First-principles data

[r²SCAN+rVV10] isolated Sn adatom at a close-packed step edge of V(110) (remark: this method missed its lab check on barriers; the search for paths was incomplete): hop barrier for an adatom attached at the step's foot, moving along the step = 0.276 eV, downhill hopping barrier across the step, from the upper edge = 0.992 eV
[r²SCAN+rVV10] a single Pt adatom at a close-packed step of Nb(110) (remark: this method missed its lab check on barriers; the slab's magnetism may be an artefact): hop barrier for an adatom attached at the step's foot, moving along the step = 0.544 eV
[r²SCAN+rVV10] single Ti adatom at a triangular-microfacet step edge (B step) on the (111) face of Al (remark: this method missed its lab check on barriers; the adatom is metastable, as it's lower once it enters or rearranges the surface; functionals disagree on its spin): hop barrier for an adatom attached at the step's foot, moving along the step = 0.243 eV, downhill hopping barrier across the step, from the upper edge = 0.659 eV, step-down diffusion barrier via atomic exchange, relative to the upper-edge site = 0.028 eV